Computed values

With hybrid DFT (HSE06), we obtain for tungsten on the hafnium site (W(Hf)) in m-HfO2 (charge +1, spin 1/2, about C1 symmetry, nucleus: Hf with 7 O at 2.03 to 2.23 Å, 3.92 Å from the atom with the most spin) (remark: hardly checked against measurements for such a metal; the isotropic part lacks core polarization) an isotropic component of the ¹⁷⁷Hf hyperfine tensor of 5.49 MHz and a ¹⁷⁷Hf anisotropic hyperfine parameter b (A∥ = a + 2b) of 0.35 MHz.